Simulation summary

When perovskite SmRhO3 is calculated with HSE12, the theoretical band gap is 3.0 eV. When NbSe2H (space group R3m) is calculated with GW (G0W0 from r²SCAN), the theoretical band gap is 2.2 eV. When a (101)-oriented surface of La2Hf2O5Se2 (space group I4/mmm, no. 139) (4.0 Å slab) is calculated with HSE, the theoretical band gap is 3.3 eV. When Hg6SeSTe4 (space group Cm, no. 8) is calculated with SCAN, the theoretical band gap is 0.0 eV. We ran r²SCAN+rVV10 on Ti4SiGeW2C8 (space group Cm, no. 8) and found that its theoretical band gap is 0.0 eV. We ran AM05 on a (001)-oriented surface of Sr3SeTe2 (space group Immm, no. 71) (13.8 Å slab) and found that its theoretical band gap is 1.8 eV. When the Rh-Ni-Al compound RhNi3Al4 (space group P4/mmm, no. 123) is calculated with HSEsol, the theoretical band gap is 0.0 eV. When a (100)-oriented surface of FeAsO4 (space group Pmn2_1, no. 31) (8.7 Å slab) is calculated with HSE (remark: not the ground state), the theoretical band gap is 3.0 eV. When the Ta-Ag compound Ta7Ag (space group Im-3m, no. 229) is calculated with r²SCAN, the theoretical band gap is 0.0 eV. When the (11-20) surface of VHf2TaC4 (space group R-3m) (4.7 Å film) is calculated with HSE, the theoretical band gap is 0.0 eV. We ran B3LYP on Ga3SiCP2N (space group Pm, no. 6) and found that its theoretical band gap is 1.8 eV. When a (100)-oriented surface of USbS (space group P4/nmm, no. 129) (6.0 Å slab) is calculated with GGA-PBEsol, the theoretical band gap is 0.0 eV. When a (010)-oriented surface of yttrium sulfide (Y2S3) (space group Pnma, no. 62) (7.7 Å slab) is calculated with GGA-PBEsol, the theoretical band gap is 1.9 eV. Experimentally, bulk Y2S3 (monoclinic, P21/m) has a band gap of 2.58 eV. We ran HSE on Cs2SbOF5 (space group I4mm, no. 107) and found that its theoretical band gap is 5.2 eV. When a (001)-oriented surface of iridium silicide (Ir2Si) (space group Pnma, no. 62) (3.8 Å slab) is calculated with N12, the theoretical band gap is 0.0 eV. We ran r²SCAN on the (11-20) surface of RhCu3Al6 (space group P3m1) (4.1 Å film) and found that its theoretical band gap is 0.0 eV. We ran r²SCAN on Sc3SeS2 (space group C2/m, no. 12) and found that its theoretical band gap is 0.0 eV. When a (010) film of Ba3In2Bi4 (about 7 Å thick (on the ordered crystal's own axes), with Tl for the outermost In) is calculated with HSE, the theoretical band gap is 0.0 eV. When a (110) thin film of Zr-Ag compound ZrAg4 (approx. thickness: 14 Å, orientation: {210} (parent cubic basis), substitution: Zn for outermost Ag) is calculated with r²SCAN, the theoretical band gap is 0.0 eV. We ran HSE on the Li-Sr-Bi compound LiSrBi (space group Pnma, no. 62) and found that its theoretical band gap is 1.1 eV. When a (101) thin film of Ca-Ag-Zn compound Ca5Ag4Zn (approx. thickness: 7 Å, orientation: {510} (parent cubic basis), substitution: Cu for outermost Ag) is calculated with HISS+SOC, the theoretical band gap is 0.0 eV. We ran HSE on a (100)-oriented surface of strontium calcium chromium oxide (SrCaCr2O8) (space group I-4m2, no. 119) (11.1 Å slab) and found that its theoretical band gap is 3.9 eV. We ran HSE on Pb8Sn2Se6TeS3 (space group Pm) and found that its theoretical band gap is 0.3 eV. When the (101) surface of HfTa4Nb5 (space group P4/mmm) (6.4 Å film) is calculated with GGA-PBEsol, the theoretical band gap is 0.0 eV.